The (11-20) surface of Li2FCl (space group P3m1) (10.7 Å film) was studied in optB88-vdW, where its theoretical electronic band gap equals 5.44 eV.

A (10-10) film of CdSe (thickness t ≈ 11 Å) was studied in DFT (LDA), where its theoretical electronic band gap equals 1.04 eV.

Within DFT-PBEsol, MoSi2-type Ti2Pd (space group I4/mmm) is found to have a theoretical electronic band gap of 0.00 eV.

Within HSE06@PBE, the (110) surface of AlTaO4 (space group C2/m) (3.6 Å film) is found to have a theoretical electronic band gap of 5.98 eV.

Within DFT-PBEsol, the cubic Na3SbSe4 (001) surface (space group I-43m) (14.8 Å thick) is found to have a theoretical electronic band gap of 1.10 eV.

Within WC, ScCu2InO4 (space group P-3m1) is found to have a theoretical electronic band gap of 0.84 eV.

Within HSE06@PBE, a sheet of GaIn2Se3 (space group P1) (2-layer slab) is found to have a theoretical electronic band gap of 1.88 eV.

Within DFT-PBE, Mo6C5 (space group C2/m) is found to have a theoretical electronic band gap of 0.00 eV.